Calculations on cubic IrPt$_{3}$ (Pm$\bar{3}$m) with DFT (PBEsol) (remark: doubtful: it includes the strain energy of another functional's geometry) yield a mixing energy relative to Pt and Ir in the Fm$\bar{3}$m structure of 84.81 meV atom⁻¹.